Computed values

substitutional Cu on an In site near the amorphous HfO₂/amorphous In₂O₃ interface (3.2 Å into the a-In₂O₃ from interface 1) was studied in HSE06 (remark: one site in one model; shallow levels aren't counted; includes a wider rearrangement of the stack), where its preferred charge state for a Fermi level at the valence band top of amorphous In₂O₃ equals 4 e and its stable charge state with the Fermi level at the conduction band minimum of a-In₂O₃ equals -1 e.